Calculated properties

technetium manganese boride (TcMn2B) in Cmcm by DFT (r2SCAN) -> ΔH_f -0.3 eV atom⁻¹